{"compound": "TaPd₃", "space_group": "Fmmm, no. 69", "system": "same cell size and shape as VPd₃", "method": "DFT-PBE", "average nearest-neighbor distance [Å]": 2.737, "average distance from the Ta site to its 12 nearest neighbors [Å]": 2.751}
{"compound": "HfW₂N₃", "space_group": "P3̄m1, no. 164", "method": "DFT-r2SCAN", "remark": "doubtful", "ΔHf [eV atom⁻¹]": -0.52}
{"compound": "NaTlSb₂Se₄", "space_group": "C2/m, no. 12", "method": "DFT-PBEsol", "minimum optical phonon frequency ω_min at the Γ point (imaginary modes negative) [cm^-1]": 47.29}
{"compound": "WSTe", "space_group": "R3m, no. 160", "method": "PBE+D3(BJ)", "crystal density [g/cm³]": 9.555, "average nearest-neighbor distance [Å]": 2.526, "a-axis length [Å]": 3.270, "unit-cell parameter c [Å]": 19.34, "average distance from the W site to its 3 nearest neighbors [Å]": 2.408}